Computed values

Task: estimate the PET-OMat-S (machine-learned potential) result for Ga2Al4As3N3 (space group P3m1, #156).
Answer: bulk modulus K 90 GPa

Task: estimate the DFT-r2SCAN result for La3Sb2Te (space group P-3m1, #164).
Answer: bulk modulus K 56 GPa

Task: estimate the DFT-PBEsol result for Rb2PdF3Cl (space group Amm2).
Answer: bulk modulus K 19 GPa

Q: What does DFT-PBEsol give for LiLa2AuO2S2 (space group P-4m2, #115)?
A: The bulk modulus K is 82 GPa.

Q: What does DFT-r2SCAN give for MgCd2Sc6Ga3 (space group C2/m, #12)?
A: The bulk modulus K is 76 GPa.

Task: estimate the PET-OMat-S (machine-learned potential) result for Cd5Hg3S7Te (space group Cm).
Answer: bulk modulus K 49 GPa

Task: estimate the PET-OMat-S (machine-learned potential) result for Al3PAsSb (space group P3m1, #156).
Answer: bulk modulus K 62 GPa

Q: What does MACE-MPA-0 (machine-learned potential) give for InSbSe2 (space group C2/c)?
A: The bulk modulus K is 46 GPa.

Task: estimate the MACE-MPA-0 (machine-learned potential) result for CrTi3C2N2 (space group P-6m2, #187).
Answer: bulk modulus K 275 GPa

Q: What does DFT-PBEsol give for MgIn2S3 (space group P-3m1)?
A: The bulk modulus K is 68 GPa.

Q: What does SevenNet-l3i5 (machine-learned potential) give for Mo4Cr3WMn4Si4 (space group P-43m, #215)?
A: The bulk modulus K is 336 GPa.

Q: What does DFT-r2SCAN give for Hf3B2 (space group P4/mbm) (on the lattice of Ta3B2)?
A: The bulk modulus K is 275 GPa.